DFT results

- HfNCl [R-3m]: r2SCAN+rVV10 volume per atom 16.9 Å³/atom
- Sn<sub>8</sub>AuCo<sub>15</sub>Mn<sub>8</sub> [F-43m]: DFT-r2SCAN magnetic moment per atom 1.34 Bohr magnetons per atom
- thorium molybdate(100) surface [P2<sub>1</sub>2<sub>1</sub>2<sub>1</sub>]: DFT-r2SCAN surface formation energy 0.58 J m⁻²
- ScW2B4 [Immm]: DFT-r2SCAN crystal density 10.84 g/cm³, signed distance to the hull of all other phases (positive above) -1 meV atom⁻¹, cohesive energy (E<sub>coh</sub>) 7.04 eV/atom, D(E<sub>F</sub>) 0.17 per eV per atom